Simulation summary

isolated Rh atom on a suspended pristine 1T-HfSe2 monolayer, at the transition state for passing through
functional: r2SCAN+rVV10
E_def(sheet): 2.27 eV

isolated Au atom on a suspended pristine 1T-PtSe2 monolayer, at the transition state for passing through
functional: r2SCAN+rVV10
E_def(sheet): 4.41 eV

one Ti atom on free-standing graphene with a six-atom hole (one ring) whose 6 rim atoms each carry one H, at the transition state for passing through
functional: r2SCAN+rVV10
E_def(sheet): 2.41 eV

one Ti atom on suspended single-layer h-BN with a 21.8° tilt GB made of 5-7 rings, N-N bonded, at the transition state for passing through
functional: r2SCAN+rVV10
remark: a lower path may be missing; the highest hop lies on one face, not in the crossing
E_def(sheet): 0.71 eV

Sc adatom on a free-standing 1H-WSe2 monolayer containing a single top-layer Se vacancy, at the transition state for passing through
functional: r2SCAN+rVV10
E_def(sheet): 6.10 eV

Ti single atom on a free-standing 1H-MoSe2 monolayer with a single O-for-Se substitution in the top Se layer, at the transition state for passing through
functional: r2SCAN+rVV10
E_def(sheet): 5.62 eV

one Mn atom on a free-standing trigonal-prismatic (1H) WSe2 monolayer with two adjacent Se top-bottom pairs missing, at the transition state for passing through
functional: r2SCAN+rVV10
E_def(sheet): 2.42 eV

single chromium adatom on suspended monolayer GaS without defects, at the transition state for passing through
functional: r2SCAN+rVV10
E_def(sheet): 2.74 eV

one Na atom on free-standing monolayer GaS with one S vacancy in the upper face, at the transition state for passing through
functional: r2SCAN+rVV10
E_def(sheet): 3.57 eV

one Ag atom on free-standing pristine monolayer GaS, at the transition state for passing through
functional: r2SCAN+rVV10
E_def(sheet): 3.46 eV

single Pd atom on free-standing monolayer 1H-MoSe2 with a V_MoSe3 vacancy complex (one Mo and three neighbouring Se, cut from the upper face), at the transition state for passing through
functional: r2SCAN+rVV10
E_def(sheet): 0.34 eV

one Ru atom on defective free-standing monolayer 1H-MoS2 (a single V_S in the upper face) under 6% biaxial tension, at the transition state for passing through
functional: r2SCAN+rVV10
E_def(sheet): 1.99 eV

atomic hydrogen (one atom) on a free-standing pristine two-layer sheet of hexagonal SiO2, at the transition state for passing through
functional: r2SCAN+rVV10
sheet distortion energy ΔE_dist: 0.00 eV
total m_spin: 1 μB

Cr single atom on a free-standing 1H-MoTe2 monolayer with a single O-for-Te substitution in the top Te layer, at the transition state for passing through
functional: r2SCAN+rVV10
E_def(sheet): 2.90 eV

single Pt atom on unsupported graphene with a six-carbon hole (one ring) functionalized with H, one per rim atom on all 6 rim atoms, at the transition state for passing through
functional: r2SCAN+rVV10
E_def(sheet): 2.22 eV

Pd single atom on a free-standing 1H-TaS2 monolayer with a single O-for-S substitution in the top S layer, at the transition state for passing through
functional: rev-vdW-DF2
E_def(sheet): 4.14 eV

one K atom on free-standing pristine hexagonal bilayer SiO2, at the transition state for passing through
functional: r2SCAN+rVV10
E_def(sheet): 0.41 eV

Nb adatom on a free-standing 1H-NbS2 monolayer containing a single top-layer S vacancy, at the transition state for passing through
functional: rev-vdW-DF2
E_def(sheet): 4.22 eV

one Ir atom on free-standing monolayer InSe with one Se vacancy in the upper face, at the transition state for passing through
functional: r2SCAN+rVV10
E_def(sheet): 1.33 eV

single Sb atom on free-standing graphene with a C monovacancy whose 3 edge atoms are substituted by N, at the transition state for passing through
functional: r2SCAN+rVV10
E_def(sheet): 5.68 eV

Sn single atom on freestanding 1H-MoS2 (monolayer) with a 21.8° tilt grain boundary of 5-7 dislocation cores and Mo-Mo bonds, at the transition state for passing through
functional: r2SCAN+rVV10
E_def(sheet): 2.65 eV

atomic helium (one atom) on a free-standing pristine two-layer sheet of hexagonal SiO2, at the transition state for passing through
functional: r2SCAN+rVV10
sheet distortion energy ΔE_dist: 0.00 eV
total m_spin: 0.00 μB

one hydrogen atom on suspended monolayer 1H-WS2 with a single top-side sulfur vacancy, at the transition state for passing through
functional: r2SCAN+rVV10
sheet distortion energy ΔE_dist: 0.42 eV
total m_spin: 1 μB

single Mg atom on freestanding 1H-WSe2 monolayer with an Se divacancy formed by removing the top and bottom Se atoms of one column, at the transition state for passing through
functional: r2SCAN+rVV10
E_def(sheet): 4.36 eV

one Rh atom adsorbed on 4% biaxially tensile-strained free-standing pristine monolayer h-BN, at the transition state for passing through
functional: r2SCAN+rVV10
E_def(sheet): 9.75 eV

one Zn atom on free-standing pristine hexagonal bilayer SiO2, at the transition state for passing through
functional: r2SCAN+rVV10
E_def(sheet): 0.14 eV

individual Ag atom on a substrate-free, vacancy-free h-BN single layer, at the transition state for passing through
functional: r2SCAN+rVV10
E_def(sheet): 11.24 eV

single Al atom on freestanding pristine monolayer 1H-TaS2, at the transition state for passing through
functional: rev-vdW-DF2
E_def(sheet): 6.22 eV

Ta adatom on a free-standing 1T-SnS2 monolayer with a nearest-neighbour S divacancy across the layer, one vacancy in the top and one in the bottom face, at the transition state for passing through
functional: r2SCAN+rVV10
E_def(sheet): 6.03 eV

single Cr atom on freestanding 1H-TaS2 monolayer with an S divacancy formed by removing the top and bottom S atoms of one column, at the transition state for passing through
functional: rev-vdW-DF2
E_def(sheet): 1.78 eV

one Ag atom on free-standing graphene with a single C vacancy whose 3 rim atoms are replaced by N, at the transition state for passing through
functional: r2SCAN+rVV10
E_def(sheet): 3.39 eV

Ag/1H-WS2 free-standing monolayer with two adjacent top-face S monovacancies (one Ag atom), at the transition state for passing through
functional: r2SCAN+rVV10
E_def(sheet): 6.05 eV